crystal	space group	system	experiment	method	result
Se$_3$Sn	P$\bar{3}$m1	-	-	r2SCAN+rVV10	formation energy -0.28 eV per atom
In$_3$O$_6$W	P2/c	-	-	r²SCAN	formation energy -1.65 eV per atom
AlFe$_2$Pt$_5$	Cmmm	-	-	r²SCAN	first-step mass gain due to S uptake 2.9 %
Re$_5$W$_4$Zr$_4$	C2/m	-	-	r²SCAN	compression modulus 255 GPa
monoclinic InSe	C2/m	-	-	r2SCAN+rVV10	mean atomic volume 26.6 Å³ per atom
O$_7$SnTiW	P2$_1$	-	-	r2SCAN+rVV10	theoretical density 6.73 g cm⁻³; energy above the convex hull of competing phases 17 meV atom⁻¹; crystal binding energy relative to isolated atoms 6.19 eV per atom
B$_7$Cl$_6$CoMnMo$_4$N$_7$NiS$_8$	P$\bar{3}$	-	-	r2SCAN+rVV10	formation energy -1.20 eV per atom
C$_4$TaTi$_3$	P4/mmm	-	-	r²SCAN	compression modulus 284 GPa
HgBeTe2	I-42d	-	-	r2SCAN's harmonic phonons	fixed-lattice zero-point renormalisation (ZPR) of the bandgap using r2SCAN phonons -63 meV; phonon-induced bandgap shift ΔE$_g$ at room temperature (r2SCAN phonons, no thermal expansion) -163 meV
Nb$_3$Ni$_2$Si$_3$	Cmcm	-	-	r²SCAN	magnetic moment 0.00 μ_B/atom
Ag$_6$LaTi	P6$_3$/mmc	-	-	r²SCAN	mean atomic volume 20.3 Å³ per atom
F$_3$Fe	P6$_3$/mmc	-	-	r2SCAN+U	calculated smallest direct gap 3.76 eV
GaNTi	Pmmn	-	-	r²SCAN	magnetic moment 0.00 μ_B/atom
SrYMgZr2N5	R3m	-	-	r²SCAN	magnetic moment 0.00 μ_B/atom
CoGaGeO$_5$	P$\bar{1}$	-	-	r2SCAN+U	theoretical density 5.75 g cm⁻³; energy above the convex hull of competing phases 22 meV atom⁻¹
GeS(0001) surface	P6$_3$mc	-	-	r²SCAN	specific surface energy 0.02 J/m2
KMnFe4O8	P21/c	-	-	r2SCAN+U	largest atomic magnetic moment 3.62 Bohr magnetons; saturation magnetisation μ_0M_s 0.00 T
MgO$_6$Sr$_3$Tc	R$\bar{3}$c	-	-	HSE06	calculated smallest direct gap 3.38 eV
BaI$_4$Li$_2$	I422	-	-	HSE06	calculated band gap 4.65 eV
IrMnNiScY	Pmmm	-	-	r²SCAN	magnetic moment 0.00 μ_B/atom
Fe$_3$Rh	Fm$\bar{3}$m	-	-	r²SCAN	mean atomic volume 12.6 Å³ per atom
Fe$_2$NiO$_4$	Pmma	-	Fe2NiO4 (Fd-3m): ordered moment 4.73 μB (for Fe, octahedral site, neutron diffraction); Fe2NiO4 (spinel, Fd-3m): saturation magnetisation 0.34 T (saturation)	r2SCAN+U	largest atomic magnetic moment 3.87 Bohr magnetons; saturation magnetisation μ_0M_s 0.00 T; E(lowest non-FM order) − E(FM) -200 meV per magnetic atom
AuSe$_2$V	P2$_1$/m	-	-	r2SCAN+rVV10	formation energy -0.58 eV per atom
CsAgBr2	Cmcm	(131) surface	-	r²SCAN	specific surface energy 0.15 J/m2
B3N3I2	Cm	-	-	derived from diffusion Monte Carlo on cohesion (with LDA's fixed nodes) and from the RPA on formation and cohesion (on r2SCAN's orbitals)	amount by which the random phase approximation underestimates the cohesive energy 0.29 eV per atom
F$_6$NaNb(110) surface	Fm$\bar{3}$m	-	-	r²SCAN	specific surface energy 0.20 J/m2
Co$_2$RhZn$_2$	I4/mmm	double counting: fixed, bands: r2scan, kelvin: 600	-	r2SCAN+DMFT at 600 K with a fixed double counting, paramagnetic	DMFT-calculated electronic gap of the paramagnet 0.0 eV; DMFT long-time local moment along one axis in the paramagnetic state, maximum over sites 0.72 Bohr magnetons; maximum instantaneous local moment along a single axis (DMFT) 1.51 Bohr magnetons
Cu$_6$In	Imma	-	-	r²SCAN	formation energy 0.00 eV per atom
AlCu$_3$Ga$_4$N$_4$V$_{12}$(101) surface	P1	-	-	r²SCAN	specific surface energy 2.44 J/m2
TiTaO4	P-1	-	-	r2SCAN+U	spin-spiral twist rate q 297 ° per nm; pitch length of the magnetic spiral 12 Å
Ir$_2$O$_7$Ti	Pnna	-	-	r2SCAN+rVV10	formation energy -1.53 eV per atom
Cs$_5$Fe$_3$O$_6$	P2$_1$2$_1$2$_1$	-	-	r2SCAN+U	largest atomic magnetic moment 3.68 Bohr magnetons; saturation magnetisation μ_0M_s 0.11 T; E(lowest non-FM order) − E(FM) -183 meV per magnetic atom